DFT results

- AsH5O10P2 (P-1): PBEsol+D3(BJ) (remark: doubtful: it includes the strain energy of another functional's geometry) mixing energy relative to H5As3O10 and H5P3O10 in the P-1 structure -42.16 meV per atom